When Ti_W in freestanding 1L WSe2 (2H phase, biaxial strain ε = −2%) is calculated with HSE06 (remark: such sites, shapes and spins missed their lab check), the minimum Ti–Se distance for defect charge +1 is 2.52 Å, the net Bader charge of Ti in the +1 charge state is 1.59 e, the minimum Ti–Se distance for defect charge 0 is 2.50 Å, the net Bader charge of Ti in the 0 charge state is 1.58 e, the total spin moment, charge state -1 is 1 μB and the minimum Ti–Se distance for defect charge -1 is 2.48 Å.